DFT results

Within ωB97X-D3(BJ), gaseous NbF5(PH3)⁻ (doublet, anion of: pentafluoro(phosphine)niobium) is found to have a highest fluorine atomic spin population (Hirshfeld) of 0.06 and a Hirshfeld spin on the phosphine ligand of 0.06.